First-principles data

[HSE06] missing O atom near the interface of noncrystalline SiO2 with the β-Ga2O3(-201) surface, 1.0 Å into the β-Ga2O3 layer from interface 1, site with 3 gallium neighbours (remark: one site in one model; a metastable level; this method missed its lab check): vertical level above valence band of β-Ga2O3 (charge +1 to 0) = 3.78 eV, E(q = 0, geometry of q = +1) − E(q = 0, relaxed geometry) = 1.51 eV, vertical level above valence band of β-Ga2O3 (charge 0 to +1) = 0.85 eV, E(q = +1, geometry of q = 0) − E(q = +1, relaxed geometry) = 1.42 eV, ΔQ = (Σ mi ΔR_i²)^½ between charge states +1 and 0 = 4.0 amu^½ Å